Calculated properties

GGA-PBEsol run on cubic CaSiO3 perovskite, substitutional ruthenium on the silicon site, site fraction 1/7 finished: calculated largest eigenvalue gap in the neighborhood of the Fermi level = 2.021 eV, calculated energy of the lowest unoccupied state relative to the highest occupied state = 0.000 eV
HSE run on CaBi2F8, (100) film, about 8 Å thick (on the ordered crystal's own axes), with Cl for the outermost F finished: VBM depth below vacuum = 6.17 eV
HISS+SOC run on Pb6 S1 Te5 (space group P-3m1) finished: calculated minimum direct energy gap = 0.227 eV
HSE run on Mg1 O3 Sn2 (space group Pmn21) finished: median optical transition energy E_med = 5.003 eV
optB88-vdW run on Al3 C3 Hf4 Nb2 (space group C2/c), neutral carbon self-interstitial, 24-atom simulation cell finished: average DOS within approximately ±0.4 eV of the Fermi level = 0.376 states/eV per atom
HSE run on (1 1 0) Ag1 Ca3 In2 surface (space group P4/mmm), 5.2 Å slab (remark: doubtful) finished: workfunction = 3.01 eV
HSE run on Cd1 Cl3 K1 (space group Imma), substitutional oxygen on the chlorine site (4-fold site), site fraction 1/18 finished: calculated largest eigenvalue gap in the neighborhood of the Fermi level = 3.015 eV, calculated energy of the lowest unoccupied state relative to the highest occupied state = 3.015 eV, total spin magnetic moment of the cell = 1 μ_B, maximum site-projected spin moment = 0.913 μ_B
LDA run on (11-20) C2 Ge1 In1 Sc4 surface (space group P-6m2), 6.6 Å slab finished: workfunction = 2.96 eV
HSE run on (1 1 0) Al1 Bi1 Te3 surface (space group P21/m), 11.1 Å slab finished: average nearest-neighbor distance ⟨d_NN⟩ = 2.700 Å, film thickness (nucleus to nucleus) = 10.81 Å, shortest interatomic distance = 2.507 Å
GGA-PBEsol run on C1 Pb2 Si7 (space group Cm) finished: volume per atom = 21.3 Å3/atom
r²SCAN+D3(BJ) run on Cd1 H3 I3 S1 (space group P1), sheet, 1-layer slab finished: energy of cleavage = 0.15 J/m²
AM05 run on V3CrMoAl (space group I4/mmm) (remark: doubtful: it includes the strain energy of another functional's geometry) finished: enthalpy of formation = -0.12 eV atom⁻¹
GGA-PBEsol run on Al1 In2 (space group Fddd) (remark: doubtful) finished: average DOS within approximately ±0.4 eV of the Fermi level = 0.403 states/eV per atom
r²SCAN run on Ba1 Mo2 O8 Tl2 (space group R-3m) finished: direction-averaged hole mass m_h (harmonic mean) = 1.112 m_e
r²SCAN+rVV10 run on Ir1 Li1 O6 Sr3 (space group R-3c), substitutional palladium on the iridium site, site fraction 1/4 finished: substitution energy = 0.88 eV
r²SCAN run on O2 Si1 (space group C2), substitutional carbon on the silicon site (site 1 of 4), x_C = 5% (remark: doubtful: the cell isn't fully relaxed) finished: calculated largest eigenvalue gap in the neighborhood of the Fermi level = 6.543 eV, calculated energy of the lowest unoccupied state relative to the highest occupied state = 6.543 eV; vs measured: undoped O2 Si1 (amorphous): band gap = 8.9 eV (approximate)